DFT results

Within PBEsol, AlN: AlN with 1 C, 2 Sc and 1 H added, and 2 Al and 1 N removed, in charge state +1, structure 7bda07 is found to have an energy referenced to the starting point of -0.42 eV.

MoS2: monolayer MoS2 with 2 C and 2 H added, and 2 S removed, structure ceebb0 was studied in PBEsol, where its energy referenced to the starting point equals -0.34 eV.

Within PBEsol, SiC: 4H-SiC with 3 Si added and 2 C removed, structure 1ccc6e is found to have an energy referenced to the starting point of -2.44 eV.

SiO2: α-quartz with 2 N, 1 P and 1 H added, and 1 O and 1 Si removed, in charge state +1, structure 7c294f was studied in PBEsol, where its energy referenced to the starting point equals -2.85 eV.

Ru: the Ru(0001) surface with 1 C and 3 O added, structure 3d4308 was studied in PBEsol, where its energy referenced to the starting point equals -0.40 eV.

Within PBEsol, MgO: MgO with 1 C, 2 O, 1 Ti and 1 H added, and 1 Mg removed, in charge state +1, structure 8f6919 is found to have an energy referenced to the starting point of -10.89 eV.

Within r²SCAN, GaAs: GaAs with 3 As added, in charge state −1, structure efc6e0 is found to have an energy referenced to the starting point of 0.12 eV.

Si: silicon with 3 Si and 1 H added, in charge state +1, structure 81523a was studied in PBEsol, where its energy referenced to the starting point equals 0.73 eV.

Within r²SCAN, GaN: the GaN(10−10) surface with 1 Ga and 4 H added, structure c60c56 is found to have an energy referenced to the starting point of -2.52 eV.

In2O3: In2O3 with 2 Ga, 1 O and 1 Si added, and 3 In removed, in charge state −1, structure 408c95 was studied in r²SCAN, where its energy referenced to the starting point equals -0.67 eV.

Within PBEsol, Al2O3: the α-Al2O3(0001) surface with 1 F, 1 O and 1 H added, structure ccbefe is found to have an energy referenced to the starting point of -0.76 eV.

HfO2: the (−111) surface of monoclinic HfO2 with 1 N, 1 O and 2 H added, structure 9c365b was studied in PBEsol, where its energy referenced to the starting point equals -0.08 eV.

Ge: germanium with 1 B and 1 N added, and 3 Ge removed, in charge state −1, structure db0dca was studied in PBEsol, where its energy referenced to the starting point equals 0.11 eV.

Within PBEsol, Cu: the Cu(111) surface with 1 F and 2 S added, structure 5dc4fc is found to have an energy referenced to the starting point of -0.90 eV.

TiN: the TiN(001) surface with 1 N, 1 Si and 1 Ti added, structure 2f2491 was studied in PBEsol, where its energy referenced to the starting point equals -3.84 eV.